Computed values

| Formula | Case | Theory | Remark | q at E<sub>F</sub> of the electrode [e] | Number of electrons donated to the metal gate by the defect, Bader partitioning |
|---|---|---|---|---|---|
| oxygen vacancy in TiN(001)/m-HfO<sub>2</sub>(010)/TiN(001) stack (+7.5 O/nm²) | 9.7 angstrom from the electrode's outer atomic plane at interface no. 2, inside monoclinic HfO<sub>2</sub>, bonding partners 4 Hf, 9.4×10¹³ per square centimetre | LAK | one site in one model | 1 | 0.37 |